First-principles data

Formula; Symmetry; System; Method; Remark; Shortest F nearest-neighbour distance [Å]; Longest center-to-vertex distance in the F coordination polyhedron [Å]
Cs2CuF6; No. 225; -4.5% (001) biaxial strain, out-of-plane dimension fixed; DFT (PBEsol); doubtful; 1.820; 1.868
Pb2Ti4O9F2; No. 12; -; DFT (PBEsol); -; 2.279; 2.559